Computed values

Task: estimate the LDA result for orthorhombic In3Al2P5 (Imm2, #44) (remark: doubtful: it includes the strain energy of another functional's geometry).
Answer: formation energy -0.38 eV/atom

Task: estimate the LDA result for monoclinic FeTaTe3 (P21/m, #11) (remark: doubtful: it includes the strain energy of another functional's geometry).
Answer: formation energy -0.14 eV/atom

Q: What does PBEsol give for Cs4BeP2 (R-3m)?
A: The formation energy is -0.38 eV/atom.

Task: estimate the PBEsol result for Sc4Al2CN (P-3m1).
Answer: formation energy -0.84 eV/atom

Task: estimate the PBEsol result for rhombohedral Pb5S3Se2 (R-3m, #166).
Answer: formation energy -0.55 eV/atom

Q: What does RPA@r2SCAN give for Ti2S2SeTe (P3m1)?
A: The formation energy is -1.23 eV/atom.

Q: What does LDA give for D022 TaAl3 (I4/mmm)?
A: The formation energy is -0.33 eV/atom.
Experiment gives it a formation enthalpy of -26.1 kcal/mol (298 K).

Q: What does r2SCAN+rVV10 give for triclinic Co4Sb3AsS4 (P1, #1)?
A: The formation energy is -0.44 eV/atom.

Task: estimate the MACE-MPA-0 (machine-learned potential) result for hexagonal HfNi6Ge (P-6m2, #187).
Answer: formation energy -0.32 eV/atom

Q: What does LDA give for monoclinic MgV2S2O4 (C2/m, #12) (remark: doubtful: it includes the strain energy of another functional's geometry)?
A: The formation energy is -2.08 eV/atom.

Q: What does LDA give for rhombohedral Ba2PtCu (R3m, #160) (remark: doubtful: it includes the strain energy of another functional's geometry)?
A: The formation energy is -0.36 eV/atom.

Q: What does PBEsol+SOC give for Ti3RhPt2 (P4/mmm) (remark: doubtful: it includes the strain energy of another functional's geometry)?
A: The formation energy is -0.84 eV/atom.

Task: estimate the r2SCAN+D3(BJ)+SOC result for trigonal HfTi2S5Se (P3m1, #156).
Answer: formation energy -1.63 eV/atom

Task: estimate the HSE06 result for cubic Nb3W (Pm-3n, #223).
Answer: formation energy 0.08 eV/atom

Task: estimate the r2SCAN+SOC result for monoclinic Pd10ZnCd (C2/m, #12) (remark: doubtful: it includes the strain energy of another functional's geometry).
Answer: formation energy -0.22 eV/atom

Q: What does WC give for monoclinic Ti2Zr4B3C (C2, #5)?
A: The formation energy is -0.48 eV/atom.

Task: estimate the r²SCAN result for Li2AgIrCl6 (P-3m1).
Answer: formation energy -1.12 eV/atom

Task: estimate the SCAN+rVV10 result for orthorhombic Mg2CdSe3 (Cmc21, #36) (remark: doubtful: it includes the strain energy of another functional's geometry).
Answer: formation energy -1.18 eV/atom

Task: estimate the HSE06 result for Sc2SbS (R-3m).
Answer: formation energy -1.53 eV/atom

Task: estimate the HSE06 result for rhombohedral Mg4ZnTe5 (R3m, #160).
Answer: formation energy -0.95 eV/atom

Q: What does rev-vdW-DF2 give for tetragonal W4Ag (I4/mmm, #139)?
A: The formation energy is 0.45 eV/atom.

Q: What does r2SCAN+D3(BJ) give for trigonal GaAl3P3As (P3m1, #156)?
A: The formation energy is -0.63 eV/atom.

Task: estimate the r²SCAN result for Ca3Te2Se (Immm).
Answer: formation energy -2.04 eV/atom

Task: estimate the BEEF-vdW result for monoclinic Hf4Se7S (Cm, #8).
Answer: formation energy -1.36 eV/atom